DFT results

When magnesium metasilicate (MgSiO3) in C2/m is calculated with PBE, the calculated smallest direct gap is 4.760 eV. In experiments on MgSiO3 (enstatite, Pbca), the band gap is 8.8 eV (300 K, normal-incidence specular reflectance).
When ordered In0.25Ga0.75Se0.25S0.75 in P3m1 (+0.8% biaxial strain in the (0001) plane) is calculated with HSE06@PBE, the calculated smallest direct gap is 1.725 eV.
We ran r2SCAN on Mg5ZnO6 in P-6m2 and found that its calculated smallest direct gap is 3.484 eV.
We ran r²SCAN+D3(BJ) on AuGaCl4 in C2/m and found that its calculated smallest direct gap is 1.651 eV.
When Mg3Al2N4 in C2/c (+2.4% uniaxial strain along [100], other dimensions held) is calculated with r2SCAN, the calculated smallest direct gap is 3.352 eV.
When Li8HfO6 in R-3 is calculated with r2SCAN, the calculated smallest direct gap is 6.411 eV.
We ran PBEsol on ordered Hg0.5Zn0.5Se0.5Te0.5 in P2 (remark: doubtful: the gap is so narrow that the bands may be crossed or inverted) and found that its calculated smallest direct gap is 0.201 eV.
We ran r²SCAN+D3(BJ) on Tl2Te5 in I4/m (remark: doubtful: the gap is so narrow that the bands may be crossed or inverted) and found that its calculated smallest direct gap is 0.125 eV.